First-principles data

1. Ba₂Ge in Fm3̄m, #225: PET-OMAD-S (machine-learned potential) bulk modulus B 22 GPa
2. HfNNb₂ in P4/nmm, #129: PET-OMat-S (machine-learned potential) bulk modulus B 192 GPa